Task: estimate the SOGGA result for Fe$_{5}$Ge(11-20) in P-3m1, No. 164 (6.0 Å film) (remark: doubtful: it includes the strain energy of another functional's geometry).
Answer: surface formation energy 2.6 J m⁻²

Task: estimate the r2SCAN+SOC result for the (110) surface of ScPt2In in Fm-3m (9.2 Å film) (remark: doubtful: it includes the strain energy of another functional's geometry).
Answer: surface formation energy 1.1 J m⁻²

Q: What does r2SCAN give for WRuNi$_{2}$(100) in I4/mmm, No. 139 (5.4 Å film)?
A: The surface formation energy is 3.1 J m⁻².

Q: What does HSE06 give for FeRh$_{2}$Al$_{3}$(110) in P4/mmm, No. 123 (8.3 Å film) (remark: doubtful: it includes the strain energy of another functional's geometry)?
A: The surface formation energy is 1.7 J m⁻².

Task: estimate the PBEsol result for SrPt$_{2}$SnAs(100) in P2$_{1}$/m, No. 11 (9.1 Å film).
Answer: surface formation energy 0.8 J m⁻²

Q: What does PET-OMat-S (machine-learned potential) give for BaAg$_{2}$Al$_{2}$(100) in P4/nmm, No. 129 (4.6 Å film)?
A: The surface formation energy is 0.6 J m⁻².

Q: What does SevenNet-l3i5 (machine-learned potential) give for LaAu$_{2}$ZnAl$_{2}$(11-20) in P-3m1, No. 164 (8.8 Å film)?
A: The surface formation energy is 0.8 J m⁻².

Task: estimate the PET-MAD-S 1.6 (machine-learned potential) result for Ti$_{2}$CSb(11-20) in P6$_{3}$/mmc, No. 194 (8.0 Å film).
Answer: surface formation energy 1.9 J m⁻²